{"compound": "Ba2Pt3InSn4", "space_group": "P-4m2", "method": "r²SCAN", "principal EFG component V_zz at the Ba site [×10²¹ V/m²]": -3.99, "EFG asymmetry parameter η at the Ba site": 0.89, "abs(C_Q) for Ba [MHz]": 22.8, "highest zero-field quadrupole resonance frequency of the Ba nuclei [MHz]": 12.8, "principal EFG component V_zz at the In site [×10²¹ V/m²]": -10.6, "EFG asymmetry parameter η at the In site": 0.00}
{"compound": "Gd2O2(SeO4)", "space_group": "I-42m", "system": "155Gd Mössbauer effect", "method": "r²SCAN", "Gd Mössbauer isomer shift with respect to a source in SmPd3 [mm/s]": 0.55, "Gd quadrupole coupling constant [mm/s]": -9.12, "principal EFG component V_zz at the Gd site [×10²¹ V/m²]": -20.7, "EFG asymmetry parameter η at the Gd site": 0.15}
{"compound": "Hf3Ni4Bi2Sb2", "space_group": "I-42m", "method": "HSE", "theoretical E_g [eV]": 0.8}
{"compound": "Li2ZnSiTe4", "space_group": "I-4", "method": "r2SCAN+rVV10", "first-neighbor distance r(Si–Te) [Å]": 2.52, "first-neighbor distance r(Zn–Te) [Å]": 2.63, "first-neighbor distance r(Li–Te) [Å]": 2.71}
{"compound": "C20H22Cl2CuN2O2", "space_group": "P-1", "method": "r2SCAN+rVV10", "abs(C_Q) for Cu [MHz]": 17.9, "highest zero-field quadrupole resonance frequency of the Cu nuclei [MHz]": 10.2, "principal EFG component V_zz at the O site [×10²¹ V/m²]": 12.4, "EFG asymmetry parameter η at the O site": 0.64, "abs(C_Q) for O [MHz]": 7.68, "highest zero-field quadrupole resonance frequency of the O nuclei [MHz]": 2.16}
{"compound": "Tl2SrSe2", "space_group": "R-3m", "method": "r2SCAN+rVV10", "average QTAIM atomic volume of Tl [Å3]": 31.8, "average QTAIM atomic volume of Sr [Å3]": 19.5, "average QTAIM atomic volume of Se [Å3]": 36.9}
{"compound": "Tb4Ni13C4", "space_group": "Cmmm", "method": "r²SCAN", "ε_2 at 0.5 eV excluding the intraband (Drude) term": 74, "ε_2 at 0.75 eV excluding the intraband (Drude) term": 47, "ε_2 at 1 eV excluding the intraband (Drude) term": 33, "ε_2 at 1.25 eV excluding the intraband (Drude) term": 27, "ε_2 at 1.5 eV excluding the intraband (Drude) term": 23, "ε_2 at 2 eV excluding the intraband (Drude) term": 19}
{"compound": "Y5Sn4", "space_group": "P63/mcm", "method": "r²SCAN", "reflectivity at 450 nm [%]": 45, "reflectivity at 550 nm [%]": 48, "reflectivity at 633 nm [%]": 52, "reflectivity at 650 nm [%]": 53}